Computed values

r2SCAN run on orthorhombic AlTi2SiGe [Imm2, #44] finished: wavenumber of the lowest-lying optical phonon at the Brillouin zone centre (negative if imaginary) = 106.6 cm⁻¹
PBEsol run on monoclinic ordered Mg0.25Cd0.75S0.5Te0.5 [Cm, #8] finished: wavenumber of the lowest-lying optical phonon at the Brillouin zone centre (negative if imaginary) = 30.55 cm⁻¹
Stillinger-Weber (force field) run on Hg5S4Se [Imm2] finished: wavenumber of the lowest-lying optical phonon at the Brillouin zone centre (negative if imaginary) = 43.26 cm⁻¹
vdW-DF2 run on KSrBi [F-43m] finished: wavenumber of the lowest-lying optical phonon at the Brillouin zone centre (negative if imaginary) = 87.73 cm⁻¹
PBEsol run on tetragonal Hf3Sr2BaO9 [P4/mmm, #123] finished: wavenumber of the lowest-lying optical phonon at the Brillouin zone centre (negative if imaginary) = -42.04 cm⁻¹, mean clamped-ion dielectric constant = 4.572, isotropically averaged refractive index n(λ → ∞) = 2.138, birefringence Δn (ne − no) = -0.001
PBEsol run on orthorhombic AlGa4In2P7 [Imm2, #44], -1% [100] uniaxial strain finished: wavenumber of the lowest-lying optical phonon at the Brillouin zone centre (negative if imaginary) = 49.90 cm⁻¹
PET-MAD-S 1.6 (machine-learned potential) run on monoclinic AlInBAs3 [Cm, #8] finished: wavenumber of the lowest-lying optical phonon at the Brillouin zone centre (negative if imaginary) = 76.55 cm⁻¹, average κL at 300 K = 22.66 W/(m·K), directionally averaged lattice thermal conductivity at 300 K without isotope scattering = 22.77 W/(m·K)
r2SCAN run on trigonal V5ZrO3 [P31m, #157] finished: wavenumber of the lowest-lying optical phonon at the Brillouin zone centre (negative if imaginary) = 49.60 cm⁻¹
PBEsol run on tetragonal Al4Mn3Fe [P4/mmm, #123] (remark: doubtful: it relaxed to a cell whose proportions differ from the given one's by over 8%) finished: wavenumber of the lowest-lying optical phonon at the Brillouin zone centre (negative if imaginary) = 128.5 cm⁻¹
r2SCAN+D3(BJ) run on trigonal ordered GaTe0.5S0.5 [P-3m1, #164], under +2.25% shear between [1-100] and [0001] finished: wavenumber of the lowest-lying optical phonon at the Brillouin zone centre (negative if imaginary) = 18.92 cm⁻¹
r2SCAN run on trigonal Zn4Hg2S3Se3 [P3m1, #156], -1% [0001] uniaxial strain finished: wavenumber of the lowest-lying optical phonon at the Brillouin zone centre (negative if imaginary) = 19.86 cm⁻¹
PBEsol run on rhombohedral Al4Ga3P7 [R3m, #160] finished: wavenumber of the lowest-lying optical phonon at the Brillouin zone centre (negative if imaginary) = 46.29 cm⁻¹, average κL at 300 K = 39.11 W/(m·K), phonon thermal conductivity κph in the plane normal to c at 300 K = 46.07 W/(m·K), c-axis lattice thermal conductivity at 300 K = 25.19 W/(m·K), directionally averaged lattice thermal conductivity at 300 K without isotope scattering = 40.04 W/(m·K)